DFT results

[rev-vdW-DF2] BH2OH/W(110) adsorption system: shortest B-W distance (adsorbate B, surface W) = 2.30 Å, shortest H-W distance (adsorbate H, surface W) = 1.95 Å, shortest O-W distance (adsorbate O, surface W) = 2.26 Å, d(B–H) in the adsorbate = 1.30 Å, d(B–O) in the adsorbate = 1.47 Å, d(O–H) in the adsorbate = 0.98 Å